{"compound": "hcp Nb", "space_group": "P63/mmc", "method": "r²SCAN", "remark": "doubtful: it includes the strain energy of another functional's geometry", "total energy with respect to the body-centered cubic phase [meV atom⁻¹]": 307.6}
{"compound": "BiScO3", "space_group": "Pm-3m", "method": "GGA-PBEsol", "calculated E_gap [eV]": 0.8}
{"compound": "Hf4ZrSe10", "space_group": "P-3m1", "system": "+2.4% biaxial strain in the (0001) plane", "method": "PBE+D3(BJ)", "remark": "doubtful: the gap is so narrow that the bands may be inverted", "CBM effective mass [m₀]": 0.56}
{"compound": "KIn2CSb", "space_group": "P4mm", "method": "PET-OMat-S (machine-learned potential)", "remark": "without LO-TO splitting", "highest-frequency Γ mode without LO–TO splitting [cm⁻¹]": 350}
{"compound": "MgCdTe2", "space_group": "P3m1", "method": "LDA", "atomic volume [Å³ per atom]": 33}
{"compound": "hafnium titanium ruthenium nitride HfTiRuN₃", "space_group": "P3m1", "method": "PET-OMAD-S (machine-learned potential)", "lowest zone-center optical phonon frequency (negative if imaginary) [cm⁻¹]": 115.1}
{"compound": "Hg1 S4 Se2 Zn5", "space_group": "Cm", "system": "under biaxial strain of +0.5% in the (001) plane", "method": "r²SCAN", "atomic volume [Å³ per atom]": 22}
{"compound": "Ge1 Si1", "space_group": "P-3m1", "method": "GGA-PBEsol", "atomic volume [Å³ per atom]": 21}
{"compound": "CdI2-type SnSe₂", "method": "PBE+D3(BJ)", "calculated smallest valence-to-conduction band gap at the same k-point [eV]": 0.844, "expt.": "smallest direct gap 1.62 eV (CdI2 type (C6), direct transition, optical absorption)"}
{"compound": "rhombohedral double perovskite Ba₂BiTaO₆", "system": "under biaxial strain of +1.6% in the (10-10) plane", "method": "GGA-PBE", "remark": "doubtful: the cells may differ in a second way, such as a distortion that only some of them made, so their differences needn't come from the stated change", "E_strain [meV atom⁻¹]": 2.412, "half-trace of the in-plane stress tensor (compression negative) [GPa]": 2.197}
{"compound": "yttrium scandium indium nitride YSc₂InN₄", "space_group": "I-4m2", "system": "+2.4% (110) biaxial strain, out-of-plane dimension fixed", "method": "GGA-PBE", "remark": "doubtful", "E_strain [meV atom⁻¹]": 18.15}
{"compound": "zinc nickel oxide ZnNi₃O₄", "space_group": "R-3m", "method": "mBJ", "directional harmonic mean hole mass ⟨1/mh*⟩⁻¹ [m₀]": 1.047, "largest local magnetic moment (spin contribution) [μ_B]": 1.726}
{"compound": "cesium lead iodide CsPbI₃", "space_group": "P4/mbm", "system": "under biaxial strain of -4.5% in the (001) plane", "method": "B3LYP", "calculated E_gap [eV]": 2.0}
{"compound": "C14 TiMn₂", "system": "under biaxial strain of +2% in the (0001) plane", "method": "GGA-PBEsol", "εzz (z normal to the (0001) plane) [%]": -1.899}
{"compound": "Ge1 Sb2 Te4", "space_group": "R3m", "method": "LDA", "atomic volume [Å³ per atom]": 30}
{"compound": "C1 Si7", "space_group": "P-43m", "method": "rSCAN", "N(E) within ~0.2 eV of EF [states/eV per atom]": 0.027}